Compound & Symmetry & System & Theory & Remark & Result \\
\hline
1 ML H(fcc)/Ru(0001) & - & surface Ru atom (bonded to 3 H and 9 Ru; level with the surface's top heavy atom; one of 16 alike) & RPBE ΔSCF on r²SCAN+rVV10 geometries & - & BE(Ru 3d5/2) relative to the Fermi edge with single-line experimental calibration 279.79 eV; ruthenium 3d5/2 core-electron binding energy shift (ΔCEBE) from the same level in the substrate -0.21 eV \\
otherwise H-passivated Si(001)-2×1 surface & - & reaction B2H6(g) → BH3* + BH3(g) (dissociative adsorption; one BH3 stays on the Si atom) at the two atoms of one dimer (bare Si and bare Ge), cell cross-section 2.36 nm² parallel to the surface & r²SCAN+rVV10 & - & zero-point correction to E$_{ads}$ before reaction 0.02 eV; zero-point vibrational contribution to the energy of reaction, from isolated reactants to isolated products -0.17 eV \\
rock-salt LuS & Fm-3m & r2SCAN structure & GGA-PBEsol & - & mean Fermi velocity v$_F$ 9.99 ×10⁵ m/s \\
two-atom system of uncharged N and Ni in free space & - & lowest-energy electronic state found & scalar-relativistic r²SCAN & - & energy of the highest occupied orbital at an internuclear distance of 0.9 Å -5.14 eV; energy of the highest occupied orbital at an internuclear distance of 1 Å -5.21 eV; energy of the highest occupied orbital at an internuclear distance of 1.1 Å -5.31 eV; energy of the highest occupied orbital at an internuclear distance of 1.2 Å -5.41 eV; energy of the highest occupied orbital at an internuclear distance of 1.3 Å -5.49 eV; energy of the highest occupied orbital at an internuclear distance of 1.4 Å -5.53 eV \\
CHCHCHCH* fragmentation step giving CHCHCH* + CH* on a θ-CuAl$_2$(001) slab terminated by Al & - & - & harmonic transition-state theory on RPBE//rev-vdW-DF2 & - & log10(k$_f$/s⁻¹) at 200 °C 1.8; log10(k$_f$/s⁻¹) at 300 °C 3.8; log10(k$_f$/s⁻¹) at 400 °C 5.3; log10 of the reverse reaction rate per site in s⁻¹ at unit coverages and 300 °C -2.8 \\
CH$_2$(ads) → CH(ads) + H(ads) on RhAl(110) with mixed Al/Rh termination & - & - & r²SCAN+rVV10//rev-vdW-DF2 & not checked against measurements & reaction energy with each species adsorbed separately -0.10 eV \\
face-centred cubic Rh(111) / H / face-centred cubic Rh(111) stack with H at 12.4 × 10¹⁴ cm⁻² & - & stacking from bottom to top, close-packed rows parallel, leads aligned & GGA-PBEsol & the same calculation in r2SCAN missed its lab check; an idealized interface & work of separation along the weakest cleavage plane 3.28 J m⁻² \\
second transition state in the aqueous cleavage of the Ge-Si bond of Ge(OSiH3)2(SiH3)-SiH3 (a cluster model of SiGe under its native oxide) by F⁻ & - & 3 further explicit waters, etchant at 1 mol/L, associative path; at this point: Ge-O forms and Ge-Si breaks & ωB97M-V/SMD//B3LYP-D4 & - & WBI of the Ge–Si bond to the leaving group 0.20; IAO charge on the central Ge atom 1.27 e; leaving Si atom charge (IAO) -0.24 e; Wiberg bond order (WBO) of the forming germanium–oxygen bond 0.05 \\
Ru/o-Hf$_{0.5}$Zr$_{0.5}$O$_2$/Ru stack in short circuit ((111)-oriented Pca2_1 film, (0001)-oriented metal) & - & 6 cation planes thick, ordered alloy, at -1% biaxial strain, hcp Ru strained to fit the film, abrupt single-domain model, polarization counted from cubic fluorite & TASK on r²SCAN+rVV10 geometries & not checked against measurements & through-thickness electric field in the film (positive along P, negative against it) 1.7 MV/cm \\
amorphous InGaZnO4 (cooled at 270 K/ps) & - & Ga atom (bonded to 4 O; 3.63 Å from the defect) at interstitial H (charge -1; as a hydroxyl; nearest metals Zn at 2.5 Å, In at 2.5 Å, In at 2.7 Å, Zn at 2.7 Å and Zn at 2.8 Å) & r²SCAN & not checked against measurements; a learned potential made the glass; the structure isn't a minimum in HSE06; it may ionize in a larger cell; metals trap two of the electrons, and in HSE06 such forms are almost never as stable as charge +1; includes a lasting rearrangement of the glass; without the cell's charged background, about 0.2 eV higher per unit of positive charge; with the core hole its sign may differ & Ga 1s XPS binding energy shift (initial-state approximation) referenced to the mean of all Ga sites in the defect-free film -0.02 eV; Ga 1s binding energy shift in the initial-state approximation, relative to the same atom without the defect 0.20 eV \\
(101)-oriented α-cristobalite SiO$_2$ with a single-silanol surface concentration of 4.9 × 10¹⁴ cm⁻² & - & O atom (in C6H20HfN3O3Zr; bonded to Zr and Hf) of the adsorbed product of the step Zr-O-H* + Hf(NMe2)4 → Zr-O-Hf(NMe2)3* + HNMe2 (earlier: ZrCl4 binds at O-H and loses Cl as HCl, then H2O replaces the grafted group's Cl with OH, releasing HCl (three times)), adsorbed at an areal density of 0.61/nm² & r²SCAN ΔSCF on r²SCAN+rVV10 geometries & its lab check passed, but had no case like this; the product may have lower forms & O 1s binding energy (referenced to the vacuum level of the adsorbate-free surface, calibrated to one measured line) 535.57 eV; oxygen 1s core-electron binding energy shift (ΔCEBE) from the same level in the substrate -2.41 eV; O 1s XPS shift due to initial-state effects, measured from the substrate's own peak -1.15 eV; final-state contribution to the O 1s core-level shift relative to the substrate peak -1.26 eV \\
the gas-phase dissociative electron attachment e⁻ + MoH2F2 → MoHF2⁻ + H & - & - & ωB97M-V//ωB97X-D3(BJ) & not checked against measurements; a ground state's spin is unsure & thermodynamic threshold (T = 0 K) 1.25 eV \\
bare Cu(111) & - & reaction [C4H9S]* + Si2Cl6 → Cl* + [C4H9S]Si(SiCl3)Cl2 at a full inhibitor layer of butanethiol (bound by BuSH → C4H9S* + ½ H2; 6.1 per nm²), less one molecule per cell,, 1.48 nm² cell & r²SCAN+rVV10 & not checked against measurements & E$_{TS}$ relative to the separated reactants 1.52 eV; activation energy from the adsorbed state 2.09 eV; energy of the adsorbed products relative to the separated reactants 0.03 eV; ΔE, separated reactants → separated products 0.51 eV \\
amorphous Al2O3 with 7.2 F per nm² & - & C atom (bonded to 2 C and N) of intact adsorbed aniline, coverage 0.90 per nm² & r²SCAN on r²SCAN+rVV10 geometries & one small patch, and a learned potential made the glass; the surface is metastable, as it has a lower form; a bond of the surface opens & Q$_{Bader}$ of C (ground state) 0.12 e; QTAIM charge of C in the presence of the core hole, including the hole's charge -0.89 e; extra electrons in the adsorbate's Bader volumes with the core hole relative to the ground state (overestimate of charge transfer) 0.08 \\
pristine tungsten (110) substrate & - & surface W atom (bonded to H and 10 W; level with the adsorbate-free surface's top heavy atom; one of 3 alike) beside adsorbed atomic H, adsorbed at an areal density of 0.88/nm² & r²SCAN+rVV10 & - & bonded W–H distance 2.04 Å; shortest W-W bond distance 2.69 Å; length of the longest tungsten–tungsten bond 3.17 Å \\
substitutional S at the Si site 4.2 Å below the Si-terminated (011) surface of MnP-type RhSi & - & indexed with b < a < c & rev-vdW-DF2 & this method missed its lab check on pure metals; run without spin, though it may be magnetic & ΔE for host + H$_2$S(g) → host with S replacing one Si + H$_2$(g) + Si(s) 1.05 eV \\